Simulation summary

At the PBEsol level, orthorhombic FeSeS (Pmn2_1) shows a lowest optical phonon at the zone centre (negative if imaginary) of 164.2 cm⁻¹.

At the PBE level, the neutral As vacancy (next to 1 Ga and 3 In) in trigonal Ga2InAs3 (P3m1) (simulation box of 24 atoms) shows a mean outward shift of the defect site's first shell of neighbours of -0.187 Å and a largest shift of a host atom of 0.376 Å.

At the r2SCAN level, SnSi3C4 (R3m) shows a mean electron effective mass of 0.31 electron masses.

At the r2SCAN+D3(BJ)+SOC level, a freestanding sheet of monoclinic Hf2S3Se (Cm) (3 layers thick) shows an ionization potential of 6.26 eV.

At the r2SCAN+rVV10 level, an In-for-Bi substitution in tetragonal scheelite VBiO4 (1 in every 4 substituted) shows a substitution energy of -0.49 eV.

According to PBE, monoclinic AlGa3P3As (0 1 0) (Cm) (d_slab = 7.9 Å) has a mean distance to the nearest neighbour of 2.370 Å, a distance between the film's outermost nuclei of 6.610 Å and a shortest distance between two atoms of 2.340 Å.

According to PBE+D3(BJ), the neutral S vacancy (next to 3 Mo) in trigonal MoTaS2Se2 (P3m1) (simulation box of 24 atoms) has a density of states within about 0.4 eV of the Fermi level of 0.453 states/eV per atom.

At the optB88-vdW level, monoclinic Ti6CN5 (0 1 0) (C2/m) (d_slab = 4.5 Å) shows a work function of 3.11 eV.

According to r2SCAN, monoclinic ZrHfO4 (0 1 0) (Pc) (d_slab = 5.0 Å) has a surface energy of 1.83 J/m².

According to MACE-MPA-0 (machine-learned potential), a Cl-for-N substitution (next to 2 Nb and 4 Ta) in orthorhombic NbTa2N3 (Amm2) (1 in every 15 substituted) has a substitution energy of 4.17 eV.

According to SevenNet-l3i5+D3(BJ) (machine-learned potential), fluorite-type SrCl2 (1 1 0) (d_slab = 17.1 Å) has a surface energy of 0.39 J/m².

According to PBE, rhombohedral Rh2S3 (0001) (R-3c) (d_slab = 7.9 Å) has a mean distance to the nearest neighbour of 2.286 Å, a distance between the film's outermost nuclei of 6.605 Å and a shortest distance between two atoms of 2.208 Å.